Calculated properties

reaction MoHCp(CO)2* → MoHCp(CO)* + CO* on Mo(110) by harmonic transition-state theory on rev-vdW-DF2 (remark: this method missed its lab check on barriers) -> log10 of the forward rate constant in s⁻¹ (200 °C) 8.3, log10 of the forward rate constant in s⁻¹ (300 °C) 9.2, log10 of the forward rate constant in s⁻¹ (400 °C) 9.7, log10 of the backward rate constant in s⁻¹ (300 °C, per site at unit coverages) 10.6
Pd2Si (dipalladium silicide) (space group P-62m, hexagonal), vacancy on the palladium sublattice, the 3g Pd site by r2SCAN (remark: the crystal distorts easily, so it may depend on the cell) -> relaxation volume (180-site supercell) -3.0 Å³, distance from the vacant site to the nearest Si atom 2.59 Å
amorphous Al2O3 with 7.2 OH/nm², reaction O-H* + MoO2Cl2 → O-MoO2Cl* + HCl at a full inhibitor layer of CF3COOH (bound by CF3COOH + OH* → C2O2F3* + H2O; 3.6 per nm²), 1.11 nm² cell, gas at 10 Pa by transition-state theory on rev-vdW-DF2//r2SCAN+rVV10 (remark: not checked against measurements; an unconfirmed saddle; one patch of a glass that a learned potential made; the slab has a lower form; with estimated vibrations) -> Arrhenius activation energy of the reaction from the adsorbed state (400 °C) 1.46 eV, log10 of the rate constant of the reaction from the adsorbed state in s⁻¹ (400 °C) 2.3, log10 of the reaction probability per collision (400 °C) -11.9
the gas-phase reaction AlHF2 → AlF2 + H by r2SCAN-D4//PBE0-D3(BJ) (remark: not checked against measurements) -> reaction enthalpy at 298 K 342.0 kJ/mol
NiSi (nickel monosilicide) (space group Pnma, orthorhombic), free-standing (100) nanofilm (thickness 0.77 nm), 12 atomic layers, both faces Si-terminated and cut 0.87 Å above the next Ni layer, with 5.4 F atoms/nm² adsorbed in an ordered layer on the top face by r2SCAN -> relaxed interlayer spacing (layers 1 and 2 from the top) 0.823 Å, relaxed interlayer spacing (layers 2 and 3 from the top) 0.171 Å, relaxed interlayer spacing (layers 3 and 4 from the top) 0.627 Å
Ir(Zn) Σ11 (113)/[1-10] symmetric tilt grain boundary, fcc Ir host with Zn at the boundary, most stable site, one solute atom per 0.86 nm² by r2SCAN -> shortest Zn-Ir distance from the solute 2.55 Å, Bader charge of the Zn solute 0.67 e, Voronoi volume of the Zn solute 14.7 Å³
OH-terminated a-WO3 (4.1 OH/nm²) as a model for tungsten native oxide, reaction O-H* + Ru(C6H6)(chd) → O-Ru(C6H6)(chd·H)* (Ru(C6H6)(chd) = (benzene)(1,3-cyclohexadiene)ruthenium), 1.46 nm² cell by optB88-vdW//r2SCAN+rVV10 (remark: r2SCAN+rVV10 missed its lab check on barriers; a lower path may exist; one patch of a glass that a learned potential made; the saddle may be that of another motion) -> activation barrier (from the adsorbed state) 0.40 eV, transition-state energy (relative to the separated reactants) -0.75 eV
Ti substituted for Cu at the (211) twin boundary of θ-phase CuAl2, one solute atom per 0.74 nm² by RPBE (remark: not checked against measurements; a lower, rearranged form isn't counted) -> segregation energy from a substitutional site in bulk CuAl2 (negative if bound) (most stable site) -0.62 eV
aqueous-phase [Zn(CH2N5)(H2O)5]+, octahedral, singlet, ligand bound by 1 ring N; ligand, in any protonation state: 5-aminotetrazolate by B3LYP-D4/C-PCM with no outer waters -> highest harmonic wavenumber 3828 cm-1
InAs (F-43m) at a substitutional Te doping level of 2.8×10²⁰ cm⁻³ (As-site dopant fraction x = 1.56%), periodic array of neutral dopants, at the undoped r2SCAN+rVV10 lattice, no spin-orbit coupling by r2SCAN (remark: not checked against measurements) -> dopant scattering potential for electrons (rms matrix element times cell volume, between states 0.45 Å⁻¹ apart and 1.25 eV from the band edge) 37 eV Å³
InAs (indium monoarsenide) (space group P63mc, hexagonal), T2 (I3) stacking fault on (0001), repeated every 57 Å by r2SCAN (remark: not checked against measurements; a shift away from the gap comes only from the repetition) -> calculated band gap narrowing 0.007 eV, valence band edge relative to the perfect crystal's -0.004 eV, conduction band edge relative to the perfect crystal's -0.011 eV
the gas-phase abstraction VCl4 + H → VCl3 + HCl by transition-state theory with Eckart tunneling on ωB97M-V//ωB97X-D3(BJ) (remark: not checked against measurements) -> log10 of the rate constant in cm³ molecule⁻¹ s⁻¹ (100 °C, high-pressure limit) -12.4, log10 of the rate constant in cm³ molecule⁻¹ s⁻¹ (200 °C, high-pressure limit) -11.9, log10 of the rate constant in cm³ molecule⁻¹ s⁻¹ (300 °C, high-pressure limit) -11.6, log10 of the rate constant in cm³ molecule⁻¹ s⁻¹ (400 °C, high-pressure limit) -11.3